{"compound": "TaNbGeSi₃", "space_group": "P4mm", "method": "HSEsol", "DOS near EF (about ±0.4 eV) [states/eV per atom]": 0.232}
{"compound": "CuRhAl₂", "space_group": "P4/mmm", "method": "PBEsol+DMFT", "largest lasting magnetic moment of any d shell in the paramagnetic regime [Bohr magnetons]": 0.051, "max. instantaneous d moment [Bohr magnetons]": 1.082, "mass enhancement m*/m": 1.041}
{"compound": "Al₂B₂AsP₃", "space_group": "Pm", "method": "HSE06 hybrid DFT", "density ρ [g/cc]": 3.115, "average nearest-neighbor distance ⟨dNN⟩ [angstrom]": 2.081, "a-axis length [angstrom]": 5.806, "b lattice parameter [angstrom]": 3.514, "cell length c [angstrom]": 6.359, "conventional-cell β [°]": 90.16}
{"compound": "KInCl₃", "space_group": "R3", "method": "GGA-PBEsol", "lowest zone-center optical phonon frequency (negative if imaginary) [cm^-1]": 54.23, "average high-frequency dielectric constant": 3.542, "n_avg (long-wavelength limit, mean over directions)": 1.882}
{"compound": "Hf2AlN MAX phase", "space_group": "P63/mmc", "method": "GGA-PBEsol", "DOS near EF (about ±0.2 eV) [states/eV per atom]": 0.344, "modulus of rigidity (Hill average) [GPa]": 115.0, "Young's modulus (Voigt–Reuss–Hill average) [GPa]": 279.6, "elastic stiffness coefficient c11 [GPa]": 314.1, "elastic stiffness coefficient c12 [GPa]": 82.64, "elastic stiffness coefficient c13 [GPa]": 102.4}
{"compound": "Pb₄GeTe₅", "space_group": "Immm", "method": "r2SCAN meta-GGA", "remark": "doubtful", "directionally averaged hole effective mass (harmonic mean) [m_e]": 0.111}
{"compound": "TiVSi₂C₄", "space_group": "Pm", "method": "PET-MAD-S 1.6 (machine-learned potential)", "ΔHf [eV atom⁻¹]": -0.17}
{"compound": "V₂Ru₃Zn", "space_group": "P4/mmm", "method": "HSE06 hybrid DFT", "mean atomic volume [Å³/atom]": 13.3}
{"compound": "Hf3SiO8", "space_group": "Immm", "method": "GGA-PBEsol", "polycrystalline transverse sound velocity [km s⁻¹]": 3.555, "ΘD (elastic) [K]": 528.8}
{"compound": "SrRh₂B₂N", "space_group": "I4/mmm", "method": "GGA-PBEsol", "ΔHf [eV atom⁻¹]": -0.82}
{"compound": "CoRh₂Ni", "space_group": "I4̄m2", "system": "lattice fixed to that of CoRh₂Pt", "method": "SevenNet-l3i5 (machine-learned potential)", "remark": "without LO-TO splitting", "highest optical phonon frequency at Γ [cm^-1]": 181}
{"compound": "CaMnTe₂O₈", "space_group": "C2/m", "method": "r2SCAN meta-GGA", "remark": "doubtful", "average electron effective mass [m_e]": 1.20}
{"compound": "La2NiSn", "space_group": "R3m", "method": "r2SCAN meta-GGA", "remark": "without LO-TO splitting", "highest optical phonon frequency at Γ [cm^-1]": 181}
{"compound": "NiPtBi₂", "space_group": "P3̄m1", "method": "HSEsol", "mean atomic volume [Å³/atom]": 20.2}
{"compound": "CdIn₂SnAs₄", "space_group": "I4̄2m", "method": "PET-OMAD-S (machine-learned potential)", "remark": "without LO-TO splitting", "highest optical phonon frequency at Γ [cm^-1]": 221}
{"compound": "GeHgSe₂", "space_group": "R3m", "method": "DFT-LDA", "lowest zone-center optical phonon frequency (negative if imaginary) [cm^-1]": 39.08}